Calculations on Ru segregant at the N-terminated Rh(111)/WC-type TaN(0001) coincidence interface (substituting for Rh 0.8 Å from the interface plane, one solute atom per 1.00 nm², matched at 16:13 surface cells, rotated by 13.9°, TaN strained by 1.5% and 1.5%) with r²SCAN (remark: not checked against measurements; an idealized interface, with no sites tried inside the TaN) yield an energy of the segregated solute minus that of the solute on a substitutional site in bulk Rh of 0.03 eV. With HSE06 at r2SCAN's lattice, we obtain for a N substitutional on O in periclase (magnesium monoxide) (charge +4, Cs symmetry, local vibrational mode: the highest of 4) (remark: its lab check passed, but had no case like this) a harmonic frequency of 1094 1/cm. Calculations on a C atom (in a molecule with no bond to the surface; bonded to 2 H and 2 C) of intact adsorbed (2,4-dimethylpentadienyl)(ethylcyclopentadienyl)ruthenium on non-crystalline Al2O3 carrying 7.2 OH per nm² of surface (coverage 0.90 per nm²) with r2SCAN+rVV10 (remark: one small patch, and a learned potential made the glass; the surface is metastable, as it has a lower form) yield an interatomic distance between bonded C and H atoms of 1.09 angstrom, a smallest bond length d(C–C) of 1.49 angstrom, a longest C–C bond length of 1.53 angstrom and a height h above the top non-H atom of the adsorbate-free slab of 1.1 angstrom. Calculations on an N atom (bonded to 2 C and Hf; one of 3 alike) of intact adsorbed Hf(NMe2)4 on amorphous Si3N4 with 4.3 F and 4.3 NH per nm² (coverage 0.86 per nm²) with PBEsol ΔSCF on r2SCAN+rVV10 geometries (remark: its lab check passed, but had no case like this; one small patch, and a learned potential made the glass; the surface is metastable, as it has a lower form) yield a N 1s BE (vs. E_vac of the adsorbate-free surface, one-point calibration to experiment) of 403.01 eV and a N 1s chemical shift referenced to the substrate's own N 1s line of 0.07 eV. With harmonic transition-state theory on rev-vdW-DF2, we obtain for the elementary step TaCl5* → TaCl4* + Cl* on the Si termination of TaSi2(10-12) at 13.8 nm⁻² H precoverage (1.53 nm² cell) (remark: this method missed its lab check on clean surfaces' barriers; the surface itself rearranges; may be too fast, as any rise to the separated fragments isn't counted) a log10 of the forward rate constant in s⁻¹ at 200 °C of 1.6, a log10 of the forward rate constant in s⁻¹ at 300 °C of 3.4 and a log10 of the forward rate constant in s⁻¹ at 400 °C of 4.7. Calculations on a Zn atom (bonded to 4 O at 1.89 to 2.01 Å) in a-GaZnO (Ga:Zn = 1:5) (defect-free, quenched sample 3) with HSE06 on r2SCAN geometries (remark: such values missed their lab check; a learned potential made the glass) yield a ⁶⁷Zn quadrupolar coupling constant C_Q of -21.0 MHz. With r²SCAN, we obtain for vacancy-assisted Rh migration in tungsten monocarbide (P-6m2) (on W's site, paired with a vacancy of W) (remark: not checked against measurements) an Eb(solute–vacancy), with Eb > 0 for attraction of 0.64 eV. Calculations on the band of the symmetric Mo-O stretch of O bonded to Mo (one mode per cell) at the reacting site after the step O-H* + MoO2Cl2 → O-MoO2Cl* + HCl on (10-10) face of AlN whose topmost Al atoms each carry one OH and whose topmost N atoms each carry one H (0.9 nm² cell) with GGA-PBEsol (remark: the product may have lower forms) yield a harmonic vibrational frequency of 990 1/cm.